Computed values

formula	symmetry	system	functional	remark	result
amorphous In-Ga-Zn oxide (In:Ga:Zn = 2:2:1)	-	In atom (with a share of the trapped electrons; neighbours O at 2.11, 2.13 and 2.18 Å; nearest metal In at 2.87 Å; 6.32 Å from the defect) at interstitial H (charge -1; as a hydroxyl; nearest metals Ga at 2.6 Å, In at 2.6 Å, Ga at 2.6 Å, In at 2.7 Å and Ga at 3.1 Å)	DFT-r2SCAN	not checked against measurements; a learned potential made the glass; it may ionize in a larger cell; metals trap two of the electrons, and in HSE06 such forms are almost never as stable as charge +1; without the cell's charged background, about 0.2 eV higher per unit of positive charge; with the core hole its sign may differ	initial-state In 1s binding-energy shift (relative to its element's mean in the defect-free film) 0.03 eV; initial-state In 1s binding-energy shift (relative to the same atom without the defect) -0.28 eV
the gas-phase dissociation Co(CO)2(NO)(CNMe) → Co(CO)(NO)(CNMe) + CO	-	CNMe: methyl isocyanide	B2GP-PLYP-D3(BJ)//ωB97X-D3(BJ)	not checked against measurements	bond dissociation energy at 0 K 1.55 eV
CH$_3$CH(CH$_3$)NC(CH$_3$)NC(CH$_3$)$_2$O* fragmentation step giving CH$_3$CH(CH$_3$)NC(CH$_3$)N* + CH$_3$C(CH$_3$)O* on an Cu(111) slab	-	-	rev-vdW-DF2	-	N-C distance in the transition state (breaking bond) 2.08 Å; magnitude of the transition state's imaginary frequency (rigid slab) 277 cm-1; net Bader charge on the adsorbate in the transition state -0.99 e; zero-point correction to the forward barrier -0.08 eV
gas-phase reaction VO(OH)3 → VO(OH)2 + OH	-	-	CCSD(T)//PBE0-D3(BJ)	not checked against measurements	bond dissociation enthalpy at 298 K 401.4 kJ/mol
Mo(NH$_2$)I$_3$* → Mo(NH)I$_3$* + H* on the Mo/N-terminated β-Mo$_2$N(001) surface	-	-	rev-vdW-DF2	this method missed its lab check; the program warned about an electronic state; close to its periodic image, so may depend on the cell's size	activation barrier from the adsorbed reactant 1.46 eV
Mo (110), bare	-	reaction C5H13O2Si* + H2O → C5H14O3Si + H* at a full inhibitor layer of trimethoxy(propyl)silane (bound by Si(nPr)(OMe)3 → SiC5H13O2* + CH2O* + ½ H2; 2.0 per nm²), 1.54 nm² supercell, gas pressure 10 Pa	transition-state theory on rev-vdW-DF2//r2SCAN+rVV10	r2SCAN+rVV10 missed its lab check on layers' densities and losses; a higher saddle may lie on the way; a lower path may exist; with estimated vibrations	log10 of the rate constant of the reaction from the adsorbed state in s⁻¹ (250 °C) -4.5
the gas-phase insertion Al(CH3)3 + SiCl2 → Al(SiCl2CH3)(CH3)2	-	-	CCSD(T)//ωB97X-D3(BJ)	-	reaction enthalpy at 298 K -154.6 kJ/mol
cubic diamond (C)	-	iron hopping between interstitial positions, path: the lowest for long-range travel, charge +1	DFT-r2SCAN	a rival form or path lies close; this method missed its lab check	migration barrier at a hydrostatic volume change of -1.5% 1.430 eV; migration barrier at a hydrostatic volume change of +1.5% 1.301 eV; migration barrier at -2% biaxial strain in the (001) plane in the most favourable orientation 1.534 eV; migration barrier at +2% biaxial strain in the (001) plane in the most favourable orientation 1.179 eV; migration barrier at -1% strain under uniaxial stress along [110] in the most favourable orientation 1.538 eV; migration barrier at +1% strain under uniaxial stress along [110] in the most favourable orientation 1.557 eV
TiN	Fm-3m	W migration by the vacancy mechanism, on Ti's site, paired with a vacancy of Ti	PBEsol on r2SCAN geometries	not checked against measurements; activation energies built on it missed their lab check	migration barrier (in all three dimensions) 4.66 eV; top of the highest hop in which the guest moves (above the lowest guest-vacancy pair) 4.66 eV
interstitial O in amorphous In-Ga-Zn oxide (In:Ga:Zn = 2:3:1)	-	at a site where it rests at charge 0 as a peroxide ion, with O bonded to Ga at 2.11 Å, In at 2.20 Å, In at 2.54 Å, and O bonded to Ga at 2.16 Å, In at 2.17 Å, In at 2.48 Å, Fermi level at the conduction band minimum, against ½O2	DFT-r2SCAN	a learned potential made the glass; not checked against measurements, and a related check on crystals missed; one site in one model	formation energy (charge 0) 0.70 eV
aluminum-doped HfO$_2$ in the polar Pca2_1 phase, Al on 12.5% of cation sites with compensating V_O on 3.12% of O sites	-	coherently strained (001) film, -2% biaxial, disorder represented by one Hf$_{28}$Al$_4$O$_{62}$ quasirandom cell, single ferroelectric domain, 1-axis long, 3-axis parallel to the fluorite-referenced polarization	DFT (LDA)	not checked against measurements; a more distorted form of the stress-free polar phase is lower	elastic constant C44 84 GPa; elastic constant C55 49 GPa; elastic constant C66 122 GPa
amorphous InGaZnO4 of low density (5.53 g/cm³)	-	Ga atom (bonded to 4 O; 2.91 Å from the defect) at an O vacancy holding one H (charge -1; as H on metal; the missing O was bonded to 2 In and 1 Ga; nearest metals Ga at 2.0 Å, In at 2.6 Å, In at 2.9 Å, Ga at 2.9 Å and Zn at 3.3 Å)	HSE06 on r2SCAN geometries	such values missed their lab check; a learned potential made the glass; metals trap two of the electrons, and in HSE06 such forms are almost never as stable as charge +1	quadrupole coupling C_Q of ⁷¹Ga 13.7 MHz
(11$\bar{2}$0) surface of α-AlF$_3$	-	reaction Al* + F* + Al(CH3)3(g) → Al(CH3)* + AlF(CH3)2(g) at a top Al atom (originally bonded to 5 F), 1.39 nm² supercell	RPBE//r2SCAN+rVV10	not checked against measurements	reaction energy of the ligand's uptake -0.22 eV
Ta in place of one Pt atom 2.3 Å below the Pt(111) surface	-	-	r2SCAN+rVV10 on rescaled rev-vdW-DF2 geometries	the same calculation in rev-vdW-DF2 missed its lab check on pure metals	substitution energy (Ta taken from solid Ta, Pt returned to solid Pt) -4.16 eV; segregation energy (from the like site 4.6 Å deep, negative if this site is favored) -0.32 eV
formation of [Ru(C$_3$H$_4$N$_2$)(OH)(H$_2$O)$_4$]²⁺ from [Ru(H$_2$O)$_6$]³⁺ and C$_3$H$_3$N$_2$⁻ in aqueous solution with release of H$_2$O	-	ligand, in any protonation state: imidazole	r2SCAN-D4/SMD//B3LYP-D4 with no outer waters	the same calculation in ωB97M-V/SMD missed its lab check; the method's mean absolute error on like measurements is 8.8 log units	log10 of the binding constant at 25 °C 38.5
amorphous SiO$_2$ with 4.1×10¹⁴ OH/cm²	-	reaction imidazole → N2C3H3* + H* (by N-H scission, opening one of the surface's Si-O bonds), surface cell area 1.45 nm²	r2SCAN+rVV10	one patch of a glass that a learned potential made; the slab has a lower form	length of the new H-O bond in the product 0.96 Å; length of the new N-Si bond in the product 1.74 Å
the aqueous cleavage of the Si-O bond of Si(OSiH3)3-OH (a cluster model of SiO2) by acid hydrolysis with H3O⁺	-	3 further explicit waters, etchant at 1 mol/L, associative path	ωB97M-V/C-PCM//B3LYP-D4	this method missed its lab check; the change with temperature is unreliable; probably too high, as the hydronium must stay beside the bond	log10 of the Eyring rate per bond in s⁻¹ (80 °C, 1 mol/L of etchant) 0.1; log10 of the Eyring rate per bond in s⁻¹ (160 °C, 1 mol/L of etchant) 0.7
the gas-phase reaction ZnMe(iPr) → ZnMe + iPr	-	-	PBE0-D3(BJ)	the same calculation in ωB97M-V missed its lab check	bond dissociation enthalpy at 298 K 244.2 kJ/mol; reaction entropy at 298 K and 1 bar 168 J/(mol K)
ZnCl* + H* → Zn* + HCl* on the Co(0001) surface	-	-	optB88-vdW//rev-vdW-DF2	this method puts whole depositions too far uphill	reaction energy (each species adsorbed separately) 1.50 eV
the reaction Al(CH3CH(CH2)CH3)2Br* → Al(CH3CH(CH2)CH3)Br* + CH3CH(CH2)CH3* on Al/Sc-terminated Al3Sc(111)	-	-	harmonic transition-state theory on rev-vdW-DF2	this method missed its lab check on barriers	log10 of the forward rate constant in s⁻¹ (200 °C) 5.9; log10 of the forward rate constant in s⁻¹ (300 °C) 7.0; log10 of the forward rate constant in s⁻¹ (400 °C) 7.8; log10 of the backward rate constant in s⁻¹ (300 °C, per site at unit coverages) 6.3; log10 of the reaction probability per collision from the gas (300 °C) 0.0
gas-phase reaction MoCl5(SMe2) → MoCl5 + Me2S	-	-	PBE0-D3(BJ)	this method missed its lab check	bond dissociation enthalpy at 298 K 86.7 kJ/mol; reaction entropy at 298 K and 1 bar 164 J/(mol K)
bare (111)-oriented rhodium surface	-	surface Rh atom (bonded to 9 Rh, and to Al of the adsorbate; level with the adsorbate-free surface's top heavy atom) beside intact adsorbed AlMe2(OiPr), surface coverage 1.01 nm⁻²	r2SCAN+rVV10	partly dissociated, with a bond stretched by over 18%; at best metastable, as a reacted form is lower	shortest bond length Rh-Rh 2.64 Å; longest bond length Rh-Rh 2.77 Å; bond length Rh-Al (to the adsorbate) 2.50 Å
tetragonal (P42/nmc) ZrO2 with Gd on 12.5% of the cation sites and compensating vacancies on 3.12% of the O sites	-	clamped to the polar phase's (001) plane at 0% biaxial strain, in its own lowest orientation, one quasi-random Zr28Gd4O62 cell	r2SCAN+rVV10	the tetragonal cell is distorted, and is tetragonal only on average	mean Born effective charge of Gd 4.03 e; mean Born effective charge of Zr 5.34 e; mean Born effective charge of O -2.67 e
the reaction HI* → H* + I* on Si-terminated tetragonal WSi2(112)	-	-	RPBE//rev-vdW-DF2	-	activation barrier from the adsorbed reactant 0.08 eV; energy of the transition state relative to the gas-phase reactant 0.11 eV